First-principles data

At the HSE06 level, monoclinic Ba3Zn6Si4TeO20 (#12) shows a theoretical minimum direct band gap of 4.82 eV.
According to r2SCAN+U, orthorhombic LiCrGeO4 (#74) has a formation energy per atom of -2.2 eV per atom.
At the VASP (PBEsol) level, GeO2, doped with 10^15 cm⁻³ Al, grown at 950 °C with anion share 1 and 10^0 bar of hydrogen, annealed at 950 °C (remark: hydrogen from H2 or its compound with the anion, whichever gives it the lower chemical potential) shows a Fermi level EF at T = 300 K of 0.275 eV, an acceptor depth of 0.112 eV and a supersaturation of the dopant of -2.15 eV.
At the r2SCAN+rVV10 level, orthorhombic TlCl (#63) shows a theoretical VBM–CBM gap of 2.6 eV. Experimentally, TlCl (Pm-3m) has a band gap of 3.22 eV (indirect).